DFT results

With GGA-PBEsol, we obtain for Ir3Ru3Cr2 (space group Fmmm) an electronic DOS in a window of about ±0.4 eV centered on the Fermi energy of 0.960 states/eV per atom, a spin polarisation near the Fermi level of 20.05 %, a shear modulus (VRH average) of 204.5 GPa, a Young's modulus (Voigt–Reuss–Hill average) of 509.1 GPa, a highest phonon frequency at q = 0 for the cell used in the calculation of 261.8 1/cm and a maximum atom-resolved spin moment of 1.096 μB. Calculations on CaIn2SnO6 (space group R3) with r²SCAN yield a conduction-band effective mass of 0.26 m0.